{"formula": "HfTe5 (hafnium pentatelluride)", "sg": "No. 63", "case": "uniaxially strained by -1.5% along [100]", "xc": "r²SCAN+D3(BJ)", "energy relative to the unstrained cell [meV/atom]": 1.254, "uniaxial stress, positive in tension [GPa]": -0.940}
{"formula": "In2Sc3YN6", "sg": "No. 38", "case": "-3.6% biaxial strain in (001), no Poisson relaxation", "xc": "DFT-PBEsol", "remark": "doubtful: two programs disagree under PBEsol", "hole mass (harmonic mean over directions) [m_e]": 0.482}
{"formula": "AlB5N5As", "sg": "No. 187", "xc": "r²SCAN+D3(BJ)", "lattice constant a [Å]": 2.820, "lattice constant c [Å]": 19.61, "density [g/cm³]": 2.779, "mean distance to the nearest neighbour [Å]": 1.628}
{"formula": "In8Pt6Si", "sg": "No. 148", "xc": "PET-MAD-S 1.6 (machine-learned potential)", "lowest optical phonon at the zone centre (negative if imaginary) [cm⁻¹]": 54.03}